Computed values

NbWSi₄ (space group P2₁/m), (010)-oriented surface, 4.6 Å thick layer by PBEsol → DOS near E_F (about ±0.2 eV) 0.789 states/eV per atom
In₂BPSb₂ (space group P3m1) by PBE → DOS near E_F (about ±0.2 eV) 0.140 states/eV per atom
alpha-NiS, (101̄0)-oriented surface, 12.0 Å thick layer by LDA → DOS near E_F (about ±0.2 eV) 0.663 states/eV per atom
TaCo₂Al (space group P4/mmm), (110)-oriented surface, 7.9 Å thick layer by r2SCAN → DOS near E_F (about ±0.2 eV) 0.948 states/eV per atom
PtFe₃, (111)-oriented slab, ca. 8 Å thick by PBE → DOS near E_F (about ±0.2 eV) 1.204 states/eV per atom, spin polarisation near the Fermi level -62.18 %, maximum atom-resolved spin moment 2.766 μ_B
rock-salt YSe (space group Fm-3m), (001) surface, 17.1 Å film by PBE → DOS near E_F (about ±0.2 eV) 0.450 states/eV per atom
CoCu (space group C2/m), (100)-oriented surface, 10.1 Å thick layer by PBEsol → DOS near E_F (about ±0.2 eV) 0.959 states/eV per atom, spin polarisation near the Fermi level -64.20 %, maximum atom-resolved spin moment 1.648 μ_B
ZrN (space group P6₃/mmc) by PBE+rVV10L → DOS near E_F (about ±0.2 eV) 0.340 states/eV per atom, ⟨v_F⟩ 5.715 10⁵ m/s
L10 AuCu (space group P4/mmm) by LDA → DOS near E_F (about ±0.2 eV) 0.306 states/eV per atom, ⟨v_F⟩ 10.66 10⁵ m/s
C40 NbSi₂ (space group P6₂22) by PBEsol → DOS near E_F (about ±0.2 eV) 0.369 states/eV per atom
W₂MoSi₆ (space group Fmmm), (001)-oriented surface, 13.6 Å thick layer by LDA → DOS near E_F (about ±0.2 eV) 0.415 states/eV per atom
Ag₃Sb (space group Pmmn), (100)-oriented surface, 9.8 Å thick layer by r2SCAN+D4 → DOS near E_F (about ±0.2 eV) 0.152 states/eV per atom